{"formula": "Cu2F3", "sg": "P-1, no. 2", "xc": "r²SCAN+U", "magnetic moment [μB per atom]": 0.20}
{"formula": "La3GaN", "sg": "Cmcm, no. 63", "xc": "r²SCAN+rVV10", "magnetic moment [μB per atom]": 0.00}
{"formula": "Ba2TaO4", "sg": "C2/m, no. 12", "xc": "r²SCAN+rVV10", "magnetic moment [μB per atom]": 0.00}
{"formula": "LuNb6Cl18", "sg": "R-3, no. 148", "xc": "r²SCAN+rVV10", "magnetic moment [μB per atom]": 0.00}